{"formula": "ThCr2Si2-type As2BaCo2", "xc": "r²SCAN", "stiffness matrix element C11 [GPa]": 142, "stiffness matrix element C12 [GPa]": 17.3, "stiffness matrix element C13 [GPa]": 54.5, "stiffness matrix element C33 [GPa]": 100, "stiffness matrix element C44 [GPa]": 44.7, "stiffness matrix element C66 [GPa]": 49.2}
{"formula": "Mg5Zr7", "sg": "Cm", "xc": "r²SCAN", "stiffness matrix element C46 [GPa]": 13.8}
{"formula": "tetragonal LaNPRh", "sg": "P4/nmm", "xc": "r²SCAN", "stiffness matrix element C11 [GPa]": 243, "stiffness matrix element C12 [GPa]": 115, "stiffness matrix element C13 [GPa]": 114, "stiffness matrix element C33 [GPa]": 345, "stiffness matrix element C44 [GPa]": 83.0, "stiffness matrix element C66 [GPa]": 108}
{"formula": "monoclinic divanadium trioxide", "xc": "r2SCAN+U", "stiffness matrix element C46 [GPa]": -17.4}
{"formula": "monoclinic PdSe6Ta2", "sg": "C2/m", "xc": "r2SCAN+rVV10", "stiffness matrix element C44 [GPa]": 16.7, "stiffness matrix element C55 [GPa]": 15.0, "stiffness matrix element C66 [GPa]": 9.9, "stiffness matrix element C15 [GPa]": 4.4, "stiffness matrix element C25 [GPa]": 1.8, "stiffness matrix element C35 [GPa]": 13.4}
{"formula": "orthorhombic CuPd5", "sg": "Cmmm", "xc": "r²SCAN", "stiffness matrix element C11 [GPa]": 218, "stiffness matrix element C12 [GPa]": 158, "stiffness matrix element C13 [GPa]": 163, "stiffness matrix element C22 [GPa]": 213, "stiffness matrix element C23 [GPa]": 150, "stiffness matrix element C33 [GPa]": 218}
{"formula": "Ba2GaSnN", "sg": "P21/m", "xc": "r2SCAN+rVV10", "stiffness matrix element C46 [GPa]": -0.5}
{"formula": "CuZnAs2O7", "sg": "P21/c", "xc": "r²SCAN", "stiffness matrix element C44 [GPa]": 49.5, "stiffness matrix element C55 [GPa]": 34.8, "stiffness matrix element C66 [GPa]": 48.0, "stiffness matrix element C15 [GPa]": -34.1, "stiffness matrix element C25 [GPa]": -17.9, "stiffness matrix element C35 [GPa]": -17.1}
{"formula": "orthorhombic Cs2CuS4V", "sg": "Fddd", "xc": "r2SCAN+rVV10", "stiffness matrix element C11 [GPa]": 81.1, "stiffness matrix element C12 [GPa]": 19.4, "stiffness matrix element C13 [GPa]": 8.9, "stiffness matrix element C22 [GPa]": 30.9, "stiffness matrix element C23 [GPa]": 14.7, "stiffness matrix element C33 [GPa]": 29.7}
{"formula": "triclinic C9H14ClNO4S2", "sg": "P-1", "xc": "r2SCAN+rVV10", "stiffness matrix element C11 [GPa]": 28.5, "stiffness matrix element C12 [GPa]": 7.7, "stiffness matrix element C13 [GPa]": 10.2, "stiffness matrix element C22 [GPa]": 26.7, "stiffness matrix element C23 [GPa]": 9.1, "stiffness matrix element C33 [GPa]": 18.1}
{"formula": "ZrNiPt2", "sg": "P4/mmm", "xc": "r²SCAN", "stiffness matrix element C11 [GPa]": 327, "stiffness matrix element C12 [GPa]": 169, "stiffness matrix element C13 [GPa]": 168, "stiffness matrix element C33 [GPa]": 338, "stiffness matrix element C44 [GPa]": 113, "stiffness matrix element C66 [GPa]": 131}
{"formula": "hexagonal FeLa3S7Si", "sg": "P63", "xc": "r²SCAN", "stiffness matrix element C11 [GPa]": 103, "stiffness matrix element C12 [GPa]": 47.0, "stiffness matrix element C13 [GPa]": 50.6, "stiffness matrix element C33 [GPa]": 89.1, "stiffness matrix element C44 [GPa]": 35.2}
{"formula": "rhombohedral ordered Mg1.5Zn3.5Pd", "sg": "R-3m", "xc": "r²SCAN", "stiffness matrix element C11 [GPa]": 142, "stiffness matrix element C12 [GPa]": 61.9, "stiffness matrix element C13 [GPa]": 52.6, "stiffness matrix element C33 [GPa]": 162, "stiffness matrix element C44 [GPa]": 42.0, "stiffness matrix element C14 [GPa]": 4.0}
{"formula": "monoclinic Au3Ga2Pd2", "sg": "C2/m", "xc": "r²SCAN", "stiffness matrix element C44 [GPa]": 57.0, "stiffness matrix element C55 [GPa]": 30.9, "stiffness matrix element C66 [GPa]": 27.8, "stiffness matrix element C15 [GPa]": 2.1, "stiffness matrix element C25 [GPa]": -11.2, "stiffness matrix element C35 [GPa]": -3.3}
{"formula": "monoclinic CuGe2Zr2", "sg": "C2/m", "xc": "r²SCAN", "stiffness matrix element C11 [GPa]": 241, "stiffness matrix element C12 [GPa]": 103, "stiffness matrix element C13 [GPa]": 63.0, "stiffness matrix element C22 [GPa]": 219, "stiffness matrix element C23 [GPa]": 110, "stiffness matrix element C33 [GPa]": 259}
{"formula": "hexagonal GdMgPt", "sg": "P-62m", "xc": "r²SCAN", "stiffness matrix element C11 [GPa]": 118, "stiffness matrix element C12 [GPa]": 68.8, "stiffness matrix element C13 [GPa]": 77.3, "stiffness matrix element C33 [GPa]": 112, "stiffness matrix element C44 [GPa]": 39.9}
{"formula": "C15H26O3S", "sg": "P1", "xc": "r2SCAN+rVV10", "stiffness matrix element C44 [GPa]": 9.6, "stiffness matrix element C55 [GPa]": 5.4, "stiffness matrix element C66 [GPa]": 7.9, "stiffness matrix element C14 [GPa]": -1.2, "stiffness matrix element C15 [GPa]": -0.3, "stiffness matrix element C16 [GPa]": 2.7}
{"formula": "MnP-type PdSi", "sg": "Pnma", "xc": "r²SCAN", "stiffness matrix element C44 [GPa]": 84.2, "stiffness matrix element C55 [GPa]": 100, "stiffness matrix element C66 [GPa]": 81.2}
{"formula": "monoclinic In2LaSe4Y", "sg": "P2/m", "xc": "r2SCAN+rVV10", "stiffness matrix element C46 [GPa]": 10.1}
{"formula": "monoclinic CsSe3Te", "sg": "P21/c", "xc": "r2SCAN+rVV10", "stiffness matrix element C11 [GPa]": 31.3, "stiffness matrix element C12 [GPa]": 10.8, "stiffness matrix element C13 [GPa]": 16.4, "stiffness matrix element C22 [GPa]": 40.4, "stiffness matrix element C23 [GPa]": 10.9, "stiffness matrix element C33 [GPa]": 22.5}
{"formula": "monoclinic ReN2 (rhenium dinitride)", "sg": "P21/c", "xc": "r²SCAN", "stiffness matrix element C11 [GPa]": 875, "stiffness matrix element C12 [GPa]": 221, "stiffness matrix element C13 [GPa]": 247, "stiffness matrix element C22 [GPa]": 754, "stiffness matrix element C23 [GPa]": 241, "stiffness matrix element C33 [GPa]": 659}
{"formula": "tetragonal CLa2Sc2Si2", "sg": "I4/mmm", "xc": "r²SCAN", "stiffness matrix element C11 [GPa]": 183, "stiffness matrix element C12 [GPa]": 41.9, "stiffness matrix element C13 [GPa]": 27.7, "stiffness matrix element C33 [GPa]": 125, "stiffness matrix element C44 [GPa]": 34.7, "stiffness matrix element C66 [GPa]": 77.1}
{"formula": "monoclinic GeNb2O6", "sg": "Cc", "xc": "r²SCAN", "stiffness matrix element C46 [GPa]": 9.8}
{"formula": "cubic SrZn13", "sg": "Fm-3c", "xc": "r²SCAN", "stiffness matrix element C11 [GPa]": 179, "stiffness matrix element C12 [GPa]": 37.9, "stiffness matrix element C44 [GPa]": 50.3}